Calculated properties

When a Zn atom (bonded to 4 O; 3.89 Å from the defect) at an O vacancy holding one H (charge -1; as H on metal; the missing O was bonded to 3 In and 1 Zn; nearest metals In at 1.6 Å, In at 2.0 Å, Zn at 2.1 Å, In at 2.7 Å and In at 3.4 Å) in a-InGaZnO (In:Ga:Zn = 5:1:3) is calculated with HSE06 on r²SCAN geometries (remark: such values missed their lab check; a learned potential made the glass; it may ionize in a larger cell; metals trap two of the electrons, and in HSE06 such forms are almost never as stable as charge +1), the electric quadrupole interaction constant C_Q(⁶⁷Zn) is 18.9 MHz.
We ran r²SCAN on a complex of a Si dopant on a Zr site and a Nb dopant on a Zr site (Si_{Zr}–Nb_{Zr}) in m-zirconium dioxide (charge 0, C1 symmetry, local vibrational mode: the highest of 2, mainly a stretch of O-Si) and found that its mode kinetic energy fraction on O at 1.64 Å from the defect's Si is 0.72, its proportion of the vibrational mode's kinetic energy localised on the silicon of the defect is 0.20 and its mode kinetic energy fraction on O at 1.72 Å from the defect's Si is 0.04.
We ran HSE06 on r²SCAN geometries on an O atom (bonded to 3 In and 1 Zn; 2.85 Å from the defect) at an O vacancy holding one H (charge +1; as H on metal; the missing O was bonded to 2 In and 1 Zn; nearest metals Zn at 1.9 Å, In at 2.2 Å, In at 2.5 Å, Zn at 3.2 Å and In at 3.2 Å) in amorphous oxide of In and Zn in the atomic ratio 5:1 (remark: such values missed their lab check; a learned potential made the glass) and found that its ¹⁷O C_Q is 1.54 MHz.
We ran r²SCAN on an O atom (bonded to 2 In and 2 Zn; 4.00 Å from the defect) at interstitial H (charge -1; as H on metal; nearest metals Zn at 2.0 Å, In at 2.0 Å, Zn at 2.0 Å, Zn at 2.3 Å and Zn at 3.1 Å) in amorphous oxide of In and Zn in the atomic ratio 2:1 (remark: such values missed their lab check; a learned potential made the glass; it may ionize in a larger cell; usually not the lowest form at this charge; the sign means little, as η is near 1) and found that its ¹⁷O C_Q is 1.84 MHz and its EFG asymmetry parameter η is 0.95.
When Al on Si's site next to interstitial H in alpha-quartz SiO2 (P3221) (net spin 1 μB at charge -1 and 0 μB at charge -2) is calculated with DD-r²SCAN (remark: one charge is never the lowest (negative U); the pair isn't bound at some charges; one vibration describes it poorly; such barriers missed their lab check, and real ones can be far lower), the classical electron-capture energy barrier from the crossing of the configuration-coordinate curves, initial charge -1 is 0.01 eV, the electron capture barrier from Marcus theory (initial charge state -1) is 0.00 eV and the non-radiative hole-capture barrier by Marcus theory, starting from charge state -2 is 2.32 eV.
When the aqueous equilibrium [Fe(C2O4)(H2O)4] + C2O4²⁻ ⇌ [Fe(C2O4)2(H2O)2]²⁻ + 2 H2O (ligand, in any protonation state: oxalate) is calculated with LC-ωPBE-D3(BJ)/SMD//B3LYP-D4 with no outer waters (remark: the same calculation in ωB97M-V/SMD missed its lab check; the method's mean absolute error on like measurements is 10.4 log units), the log₁₀ K_bind (25 °C) is 10.4.
We ran r²SCAN+rVV10//rev-vdW-DF2 on SiHOC(CF3)(CHC(CF3)(O))* → SiOC(CF3)(CHC(CF3)(O))* + H* on Rh(100) (remark: not checked against measurements) and found that its reaction energy at infinite separation of the adsorbed species is -0.30 eV.
When solid Cd2(C12H28NP2Se2)2(Me)2 (C12H28NP2Se2 has SMILES CC(C)P(=[Se])(N=P([Se-])(C(C)C)C(C)C)C(C)C) (molecular crystal, space group P-1, 1 formula unit per primitive cell) is calculated with rev-vdW-DF2, the average Cd–Se bond length is 2.801 Å, the average Cd–C bond length is 2.191 Å, the closest intermolecular C···H contact is 2.74 Å, the closest intermolecular H···H contact is 2.23 Å and the closest intermolecular C···C contact is 3.57 Å.
When gaseous InMe(PH3) (name: methyl(phosphine)indium) is calculated with binary-encounter-Bethe (BEB) theory on G0W0 levels//ωB97X-D3(BJ) (remark: not checked against measurements), the position of the maximum in the electron ionisation cross-section is 63 eV.
When Ge on Ga's site next to Mn on Ga's site in wurtzite GaN (P63mc) (charge 0, spin 5/2, about C1 symmetry, nucleus: Ga with 4 N at 1.91 to 1.96 Å, 3.18 Å from the atom with the most spin, the lower in isotropic coupling's size of 2 such) is calculated with HSE06 (remark: the isotropic part lacks core polarization), the smallest-magnitude principal value of the ⁶⁹Ga hyperfine tensor is 7.46 MHz, the ⁶⁹Ga principal hyperfine coupling constant (second largest in magnitude) is 8.17 MHz and the largest-magnitude principal value of the ⁶⁹Ga hyperfine tensor is 9.72 MHz.
We ran HISS on a complex of a vacant Zn site and a Ga dopant on a Zn site (Va_{Zn}–Ga_{Zn}) in wurtzite zinc oxide (net spin 2 μB at charge +1 and 1 μB at charge 0) (remark: this method missed its lab check) and found that its (+/0) charge transition level above the VBM is 0.97 eV and its donor ionization energy (+/0) is 2.49 eV.
We ran harmonic transition-state theory on r²SCAN+rVV10//rev-vdW-DF2 on the reaction NiCp(NO)* → Ni(NO)* + (Cp)* on Si-terminated NiSi2(111) precovered with 5.2 I per nm² (1.15 nm² cell) (remark: the same calculation in rev-vdW-DF2 missed its lab check on clean surfaces' barriers; may be too fast, as any rise to the separated fragments isn't counted) and found that its log10(reaction probability per collision from the gas) at 300 °C, site blocking by the layer ignored is -3.6.
When the reaction RuF5(g) + 4/3 Al(CH3)3(g) → RuAl(s) + 1/3 AlF3(g) + 4 CH3F(g) is calculated with rev-vdW-DF2 (remark: this method missed its lab check, putting depositions too far uphill), the E_elec(products) − E_elec(reactants) is -5.13 eV, the ΔG at 200 °C with each gas at 1 bar is -5.77 eV, the ΔG at 300 °C with each gas at 1 bar is -5.93 eV and the ΔG at 400 °C with each gas at 1 bar is -6.08 eV.
We ran r²SCAN on the Σ59 (553)[1-10] symmetric tilt grain boundary in rock-salt TiN (remark: not checked against measurements) and found that its W_sep is 3.44 J/m².
We ran PBE0-D3(BJ)//ωB97X-D3(BJ) on the reactant complex of the gas-phase reaction MoO2(acac)2 + cyclo[NHSiH2NHSiH2] → MoO2(NHSiH2NHSiH2OC(CH3)(CHC(O)(CH3)))(acac) (singlet; second reactant: a molecular model of a silazane ring of two Si; surface modeled: silicon nitride; acac: acetylacetonate) (remark: not checked against measurements; a structure keeps a stray imaginary mode) and found that its relative enthalpy at 298 K (vs. separated reactants) is -34.8 kJ/mol.
We ran rev-vdW-DF2 on AlH(N(CH3)2) adsorbed on Al-terminated Ni2Al3(10-11) (remark: this method missed its lab check) and found that its formation energy w.r.t. Al(s) + CH4(g) + NH3(g) + H2(g) is 0.25 eV.
When the CH3CH2I* → CH2CH2I* + H* step on the (0001) facet of Ru precovered with 1.3 hfac per nm² (1.59 nm² cell, hfac: hexafluoroacetylacetonate) is calculated with optB88-vdW//rev-vdW-DF2 (remark: the same calculation in rev-vdW-DF2 missed its lab check on clean surfaces' barriers; any barrier to entering the layer is left out; a reactant or product has no intact minimum; further bonds break past the saddle), the saddle-point energy with respect to the gaseous reactant is -1.50 eV.
We ran LAK on r²SCAN geometries on a Ga atom (bonded to 4 O; 3.45 Å from the defect) at an O vacancy (charge 0; the missing O was bonded to 3 In and 1 Ga; nearest metals Ga at 1.6 Å, In at 2.0 Å, In at 2.3 Å, In at 2.7 Å and Ga at 3.4 Å) in amorphous oxide of In and Ga in the atomic ratio 3:1 (remark: such values missed their lab check; a learned potential made the glass; it may ionize in a larger cell) and found that its nuclear quadrupole coupling constant C_Q of ⁷¹Ga is 11.7 MHz.
We ran vdW-DF2 on ethanethiol on the clean Nb(110) surface (coverage 0.81 per nm², intact) (remark: the same calculation in r2SCAN+rVV10 missed its lab check; at best metastable, as a reacted form is lower in r2SCAN+rVV10) and found that its adsorption energy, defined as E(adsorbate/surface) − E(surface) − E(free adsorbate) is -1.04 eV.
When a complex of a Mg dopant on a Ti site and a F dopant on an O site (Mg_{Ti}–F_{O}) in anatase (titanium dioxide) (charge 0, spin 1/2, about C2v symmetry, nucleus: F with 1 Mg at 2.08 Å and 2 Ti at 2.08 Å, part of the defect, 4.25 Å from the atom with the most spin) is calculated with r²SCAN on HSE06 geometries (remark: this charge is never the stable one; in a test radical the isotropic part was over 25% off the all-electron value), the isotropic part of the fluorine-19 hyperfine coupling is -0.11 MHz and the ¹⁹F axial hyperfine parameter (A∥ − a_iso)/2 is 0.77 MHz.
When substitutional Pb on the Si site at a perfect 60° dislocation in Si (silicon) (#227) (Burgers vector 1/2⟨110⟩, line along ⟨110⟩, glide plane (111), core structure: glide set, with a 5/7 ring and its core atoms paired along the line, one defect per 15.4 Å of line) is calculated with r²SCAN, the shortest bond length of Pb at the dislocation core in the 0 charge state is 2.62 Å, the Löwdin charge on Pb at the dislocation core in charge state 0 is 0.08 e, the core-centre distance of the minimum-energy site, charge 0 is 3.7 Å and the excess Voronoi volume of its most stable site in the clean dislocation core, for charge state 0 is 13.2 %.
When the aqueous reaction HCl + In(OH)2(NHInCl2(H2O))(H2O) → In(OH)2(NH2)(H2O) + InCl3(H2O) (undissociated molecules at 1 mol/L in pure water, no explicit solvent) is calculated with ωB97M-V/C-PCM//B3LYP-D4 (remark: checked against only a few measurements), the Δ_rG(25 °C) is -67.7 kJ/mol.
We ran r²SCAN on B bound to the Ta vacancy in Ta2N (ditantalum nitride) (#162) (B next to 5 Ta and 2 N) and found that its energy quantum of the softest of the three localised boron vibrations with the host held fixed is 48 meV, its energy quantum of the second-highest of the three localised boron vibrations with the host held fixed is 89 meV and its highest vibrational mode energy ħω of B (host atoms fixed) is 96 meV.
We ran r²SCAN on Fe diffusion by exchange with a vacancy in TiSi (titanium monosilicide) (#62) (on Ti's site, paired with a vacancy of Ti, axes b < c < a, rich limits set by the pure elements or spontaneous vacancies, ignoring other compounds) (remark: this method missed its lab check; diffusion in real samples may be far faster) and found that its E_a for diffusion, equilibrium c_v, Ti-rich is 6.30 eV and its E_a for diffusion, equilibrium c_v, Si-rich is 4.69 eV.